Formula, Symmetry, Case, Functional, Remark, Result
CuAu-I ordered GaInAs2, "P-4m2, tetragonal", "native As interstitial, In and Ga in alternate (001) planes (the real alloy is mostly random), charge +1, atom: In with 4 As at 2.63 to 2.69 Å, 4.1 Å from the defect", HSE06 ΔSCF on r²SCAN geometries, "such values missed their lab check, which had only other elements; one k-point can split like atoms by about 0.3 eV", change in indium 3d binding energy from its perfect-crystal value 0.34 eV
HfO2, Pca21, "N on O's site next to Ti on Hf's site, in its lowest form at each charge", r2SCAN meta-GGA, not checked against measurements, "(3+/1+) defect level above the top of the valence band 1.10 eV; d(E_T − E_V)/dp, +3/+1 level -7 meV/GPa; linear pressure coefficient of E_CBM − ε(+3/+1) 18 meV/GPa"
CN(ads) → C(ads) + N(ads) over Al-terminated Al3Ti (110), -, -, harmonic transition-state theory on optB88-vdW//rev-vdW-DF2, the same calculation in rev-vdW-DF2 missed its lab check on barriers, "log10 k_fwd (s⁻¹) at 200 °C 3.5; log10 k_fwd (s⁻¹) at 300 °C 5.2; log10 k_fwd (s⁻¹) at 400 °C 6.4; log10 of the site-normalized backward rate constant in s⁻¹ at unit coverages, 300 °C 0.9"
amorphous SiO2 with 4.1 OH per nm², -, "reaction [C4H9O3P]H* + MoCl5 → [C4H9O3P]MoCl4* + HCl at a full inhibitor layer of butylphosphonic acid (bound by BuPO3H2 + OH* → PC4H10O3* + H2O; 3.4 per nm²), 1.45 nm² cell, gas at 10 Pa", transition-state theory on rev-vdW-DF2//r²SCAN+rVV10, not checked against measurements; a chelated product may be lower; an unconfirmed saddle; one patch of a glass that a learned potential made; the slab has a lower form; with estimated vibrations, "log10 of the net rate per site in s⁻¹ at 250 °C, for this reaction in the absence of competing ones -1.5; log10 of the net rate per site in s⁻¹ at 400 °C, for this reaction in the absence of competing ones -1.3; log10 of the net rate per site in s⁻¹ at 550 °C, for this reaction in the absence of competing ones -1.1"
Mg in place of Al paired with O in place of N at the 180° domain wall on (21-30) in wurtzite AlN, -, "an IDB* with a kink every 2½ cells, whose step moves those kinks, charge 0, defect at (0.333, 0.667, 0) and (-0.333, 0.333, 0) of the non-polar parent's cell, one defect per 82 Å² of wall", r²SCAN+rVV10, not checked against measurements, "E_bind (defect–wall, positive when attractive) 0.167 eV; energy difference between the two domains (absolute value) 0.000 eV"
bare Ru(0001) surface, -, "reaction Hf(OtBu)4 → C16H35HfO4* + H* (by C-H scission; Hf(OtBu)4 = tetrakis(tert-butoxo)hafnium) at a full inhibitor layer of (dimethylamino)trimethylsilane (bound by SiMe3(NMe2) → SiC5H14N* + ½ H2; 1.9 per nm²), slab cell with a surface area of 1.57 nm²", rev-vdW-DF2//r²SCAN+rVV10, "not checked against measurements; an unconfirmed saddle; the inhibitors move aside, over an unknown barrier", "energy of the transition state with respect to the separated reactants 0.77 eV; E_TS − E_IS, with the adsorbed state as initial state (IS) 0.89 eV; transition-state energy difference between the inhibited and uninhibited surfaces (inhibited − uninhibited, each at its best site) 2.31 eV"
the reaction Ni(CH2CHCH)(Cp)* → Ni(Cp)* + CH2CHCH* on Si-terminated NiSi2(111), -, -, optB88-vdW//rev-vdW-DF2, this method puts whole depositions too far uphill, ΔE_rxn (species adsorbed separately) -0.55 eV
gas-phase dissociation SnMe3(SiH3) → SnMe3 + SiH3, -, -, CCSD(T)//ωB97X-D3(BJ), not checked against measurements, BDE at 0 K 2.89 eV